Formula; Space group; Functional; Second-order elastic constant C44 [GPa]; Poisson's ratio νH in the Hill approximation; Longitudinal sound speed in the polycrystalline material [km s⁻¹]; Polycrystalline shear wave velocity [km s⁻¹]; Debye temperature (elastic) [K]
TiSi2S6; P-31m; MACE-MPA-0 (machine-learned potential); 40.76; 0.305; 6.661; 3.530; 451.9
LuLaN2; R-3m; DFT (PBEsol); 104.1; 0.234; 5.521; 3.253; 431.3